DFT results

Compound; Space group; System; Theory; Remark; Result; experiment
Cd2HgSe5Zn2; R3m; (11-20) surface plane, film thickness 6.3 Å; LDA; doubtful: it includes the strain energy of another functional's geometry; surface energy 0.4 J/m²; -
Hf3TaNi2; Fmm2; neutral Hf vacancy (next to 7 Hf, 4 Ni and 4 Ta), 36-atom cell, from the pure elements; r2SCAN; -; formation energy 2.1 eV; -
Al9Pd2Sr3; Immm; -; r2SCAN; -; density of states within about 0.4 eV of the Fermi level 0.369 states/eV per atom; -
Hf4SSe6Te; Cm; two-dimensional structure, 1-layer; HSE06+D3; -; ionization energy 5.6 eV; -
LiPSr; P63/mmc; -; PBEsol; -; "calculated widest gap near the Fermi level 1.210 eV; calculated gap between filled and empty levels 1.210 eV"; -
Sr3Mg2; P4/mmm; -; PBEsol; -; formation energy 0.0 eV per atom; -
CrIr5; P-62m; (10-10) surface plane, film thickness 8.1 Å; r2SCAN; doubtful; work function 5.0 eV; -
CsF6GaSn; P1; neutral H_i, 27-atom supercell; DD-r2SCANH; doubtful; calculated widest gap near the Fermi level 4.429 eV; -
Co2Ga4IrNi; R-3m; -; r2SCAN+rVV10; -; "density of states within about 0.2 eV of the Fermi level 0.247 states/eV per atom; spin polarisation near the Fermi level 11.37 %; largest spin moment on one atom 1.097 μB"; -
Pd9Sc2Te; P4/mmm; -; PBEsol; -; density of states within about 0.4 eV of the Fermi level 0.629 states/eV per atom; -
CaCu2S2; P-3m1; (11-20) surface plane, film thickness 3.8 Å; EV93; -; ionization energy 3.5 eV; -
Sr2CdTeO6; C2/m; -; SevenNet-0+D3(BJ) (machine-learned potential); -; lowest optical phonon at the zone centre (negative if imaginary) 76.30 cm⁻¹; -
BaGeZn; P63/mmc; (11-20) surface plane, film thickness 8.8 Å; PBEsol; -; density of states within about 0.2 eV of the Fermi level 0.192 states/eV per atom; -
Hf2InZn; P4/mmm; (110) surface plane, film thickness 4.3 Å; r2SCAN; -; density of states within about 0.2 eV of the Fermi level 1.532 states/eV per atom; -
Ni2OTi4; Fd-3m; Hf_Ti (16-fold site), 1 out of 16; HISS; -; "net spin moment of the cell 12.84 μB; largest spin moment on one atom 0.633 μB"; -
Fe2Ge3Mn3; P63/mcm; -; PBEsol+DMFT; -; "largest lasting moment of a d shell in the paramagnet 2.730 μB; largest instantaneous moment of a d shell 3.104 μB"; -
ClF3PdRb2; Amm2; neutral V_Cl, 28-atom cell, μi = μi(pure element); PBEsol; -; formation energy 2.6 eV; -
Cl2Hg3Te2; I213; -; r2SCAN; -; lattice constant a 9.489 Å; a = 9.326 Å (cubic)
CaNiAgGe; P4/nmm; (100) surface, 9.8 Å film; HSE06; -; density of states within about 0.2 eV of the Fermi level 0.450 states/eV per atom; -
BaCuBiTe3; P21/m; (010) surface, 8.8 Å film; HSE06; -; calculated band gap 1.7 eV; -
Hf2InNTi; P4/mmm; neutral V_Ti, 30-atom cell, μi = μi(pure element); TM; -; formation energy 2.0 eV; -
AsCdCs2H; P21/m; (100) surface plane, film thickness 14.5 Å; HSE06; -; calculated smallest direct gap 1.693 eV; -
Ti6Ir5; Cmmm; neutral Ir vacancy (site 1 of 3), 33-atom cell; PBEsol; -; density of states within about 0.4 eV of the Fermi level 0.843 states/eV per atom; -
AuBi2Ca; I4/mmm; -; PBEsol; -; formation energy -0.5 eV per atom; -
Al2InPd8; P-1; neutral V_Pd (next to 3 Al, 1 In and 9 Pd), 33-atom cell, μi = μi(pure element); r2SCAN; -; formation energy 1.4 eV; -
layered perovskite distrontium ruthenate; -; (100) surface plane, film thickness 7.7 Å; HSE06; doubtful: it includes the strain energy of another functional's geometry; surface energy 1.1 J/m²; -
CuBS2; I-42d; Te substituting for Cu, 1 in 8; r2SCAN+rVV10; -; calculated gap between filled and empty levels 0.044 eV; -
CsMnVCl6; P312; neutral H interstitial, 27-atom cell, from the pure elements; PBEsol; -; formation energy 0.9 eV; -
As2Ga7P2Sb3; Cm; neutral Ga_As (site 1 of 2), 42-atom cell, μi = μi(pure element); PBEsol; doubtful; formation energy 1.6 eV; -
AlAu3Mn2; P4mm; (110) surface plane, film thickness 7.1 Å; PBEsol; -; "density of states within about 0.2 eV of the Fermi level 0.428 states/eV per atom; largest spin moment on one atom 4.038 μB"; -
KO4Rb2Tc; I-4; -; PBEsol; -; volume 20 Å³ per atom; -
As4MoV; Cm; -; HSE06; -; density of states within about 0.2 eV of the Fermi level 0.328 states/eV per atom; -